| crystal | symmetry | case | method | remark | result | observed |
|---|---|---|---|---|---|---|
| TiTaSiGe | Pmmm | +1% biaxial strain in the (001) plane | DFT-PBE | - | DOS within ~0.2 eV of E_F 0.494 states/eV per atom; strain energy 1.833 meV atom⁻¹; direction-averaged in-plane stress σ_ip (positive for tension) 1.802 GPa | - |
| Pt₆Ge₂Si | P6̄2m, no. 189 | - | DFT (LDA) | - | unit-cell parameter a 6.587 Å; lattice constant c 3.523 Å; mass density 16.86 g/cm3; ⟨d_NN⟩ 2.464 Å; minimum first-shell distance around Ge 2.437 Å; maximum distance from Ge to its first-shell neighbors 2.711 Å | - |
| Zr₂TiO₆ (zirconium titanium oxide) | P3̄m1, no. 164 | - | HSEsol | - | calculated lowest direct band-gap energy E_dir 3.618 eV | - |
| MnBr₂ (manganese bromide) | - | 2D sheet | DFT-PBEsol | not the ground state | conduction band minimum below the vacuum level 4.46 eV | - |
| Pt3Pd4NiSi8 | Pm | +3% uniaxial strain along [100] | DFT (LDA) | - | unit-cell parameter a 5.657 Å; b lattice parameter 3.434 Å; lattice constant c 11.79 Å; mass density 9.384 g/cm3; ⟨d_NN⟩ 2.397 Å; minimum first-shell distance around Pt 2.373 Å | - |
| Sn₂SSe | Pmn2₁, no. 31 | - | LDA (VWN) | - | calculated E_gap 0.53 eV | - |
| Cs₂Zn₃N₂Te | P6/mmm, no. 191 | - | DFT (LDA) | - | lowest optical phonon frequency at Γ (imaginary shown as negative) -48.59 cm^-1 | - |
| K₂LiMnF₆ (potassium lithium manganese fluoride) | I4/mmm, no. 139 | - | DFT (r2SCAN) | - | largest on-site spin moment 3.720 μB | - |
| Cu2FI | P3m1 | - | SevenNet-0 (machine-learned potential) | doubtful: it relaxed to a cell whose proportions differ from the given one's by over 8% | heat of formation -0.52 eV per atom | - |
| ZrSiTe | P4/nmm | on the lattice of ZrSiSe | PET-MAD-S 1.6 (machine-learned potential) | - | Voigt–Reuss–Hill shear modulus 81.66 GPa; Hill-averaged Young's modulus 206.9 GPa; elastic tensor component C11 254.3 GPa; elastic tensor component C12 126.9 GPa; elastic tensor component C13 117.5 GPa; elastic tensor component C33 153.8 GPa | - |
| WTi₄C₅ (tungsten titanium carbide) | R3̄m, no. 166 | - | DFT-PBEsol | - | average volume per atom 10.0 Å³ per atom | - |
| ZrS₃ (zirconium sulfide) | P2₁/m, no. 11 | +1% equibiaxial strain in (001) | rVV10 | - | calculated E_gap 1.26 eV | unstrained ZrS3 (monoclinic, P21/m): optical gap = 2.17 eV (single crystal, optical transmission) |